Computed values

When Cd solute in RuSi (ruthenium silicide) (Pm-3m) (rich limits from the elemental reference phases or the onset of spontaneous vacancy formation, neglecting secondary compound phases) is calculated with optB86b-vdW on r2SCAN geometries (remark: not checked against measurements; this route is in doubt), the activation energy for interstitial diffusion at equilibrium under Ru-rich conditions, referenced to the most stable site is 8.85 eV and the activation energy for interstitial diffusion at equilibrium under Si-rich conditions, referenced to the most stable site is 8.25 eV.

When Re solute in VN (vanadium nitride) (P-6m2) (rich limits from the elemental reference phases or the onset of spontaneous vacancy formation, neglecting secondary compound phases) is calculated with optB86b-vdW on r2SCAN geometries (remark: not checked against measurements; this route is in doubt), the activation energy for interstitial diffusion at equilibrium under V-rich conditions, referenced to the most stable site is 11.74 eV and the activation energy for interstitial diffusion at equilibrium under N-rich conditions, referenced to the most stable site is 14.47 eV.